DFT (r2SCAN) predicts that Al substituting for Si (next to 2 Hf, 5 Si, 2 Ti and 1 Zr) in Hf2ZrTiSi8 in C222 (6.25% Al) has a lattice constant a of 8.556 Å, a lattice constant b of 8.863 Å, a lattice constant c of 5.004 Å, a mean distance from the doped site to its 10 nearest neighbours of 2.783 Å and a change in volume per atom of 1.014 %. TM gives a thin (110)-oriented layer of Sr2Sn2Bi (around 9 Å in thickness, indices relative to the ordered structure's axes, outermost Sn exchanged for Ge) (remark: doubtful) a density of states within about 0.2 eV of the Fermi level of 0.686 states/eV per atom. DFT (r2SCAN) predicts that Y4PtCu3 in Pmm2, No. 25 has an elastic Debye temperature of 218.4 K. DFT (r2SCAN) predicts that a neutral vacancy on the Zn sublattice (VZn) in CoZnSnO4 in Imma, No. 74 (pure-element reservoirs, 28-atom supercell) has a formation energy of 3.91 eV. DFT (r2SCAN) gives the (11-20) face of Ba4CaTe5 in R-3m, No. 166 (9.6 Å thick film) an ionization potential of 4.26 eV. DFT-PBEsol predicts that Cd3PbSnSe2Te3 in C2, No. 5 (remark: doubtful: the cell and its end members may not have kept one structure) has an energy of mixing from Pb4SnSe2Te3 and Cd4SnSe2Te3 in the Imm2 structure of 12.35 meV/atom. DFT (r2SCAN) predicts that a N atom occupying a S lattice site (NS) (site 1 of 2) in Nb2S in C2/m, No. 12 (1 out of 12) has a substitution energy of 1.48 eV. DFT (r2SCAN) gives a neutral vacancy on the Mg sublattice (VMg) in SrMgZnGe2 in I-4m2, No. 119 (periodic cell with 25 atoms) a mean outward shift of the defect site's first shell of neighbours of -0.127 Å and a largest shift of a host atom of 0.127 Å.